Simulation summary

Calculations on P-3m1 MgBr2(0001) on P63mc CdBr2(0001) [4H polytype] with r2SCAN+rVV10 with HSE06 band edges yield a valence offset (film less substrate) of -0.170 eV and a conduction offset (film less substrate) of 1.40 eV.
With r2SCAN+rVV10 with HSE06 band edges, we obtain for I4/mmm Ca4Sb2O(001) on F-43m BeS(110) a valence offset (film less substrate) of 2.47 eV and a conduction offset (film less substrate) of -0.245 eV.
With r2SCAN+rVV10, we obtain for SrS(100) with a Ti(101̄0) overlayer (remark: this method failed a lab check: work of separation) a work of separation of 1.22 J/m².
Calculations on MgO(100) with a LaRh(010) overlayer with r2SCAN+rVV10 yield a shortest distance across of 2.76 Å and an interface dipole of 0.804 eV.
With r2SCAN+rVV10, we obtain for ZnSnP₂(100) with a Cr₅B₃(101) overlayer a shortest distance across of 2.26 Å and an interface dipole of -0.289 eV.
Calculations on Ca₄P₂O(001) with an Ar(111) overlayer with r2SCAN+rVV10 yield a work of separation of 0.129 J/m², a shortest distance across of 3.48 Å and an interface dipole of -0.338 eV.
With r2SCAN+rVV10 with HSE06 band edges, we obtain for P63/mmc BN(0001) on P213 FeSi(110) a valence offset (film less substrate) of -1.30 eV and a conduction offset (film less substrate) of 2.76 eV.
Calculations on the La₂Hf₂O₇(110)/La₂Zr₂O₇(110) interface with r2SCAN+rVV10 with HSE06 band edges yield a valence offset (film less substrate) of 0.102 eV and a conduction offset (film less substrate) of 0.459 eV.